Computed values

DFT-PBE predicts that W2CoNi (space group No. 47) has a lattice parameter a of 2.665 angstrom, a lattice parameter b of 3.741 angstrom, a unit-cell parameter c of 5.329 angstrom, a mass density of 15.17 g/cm³ and a mean distance to the closest neighbouring atom of 2.645 angstrom.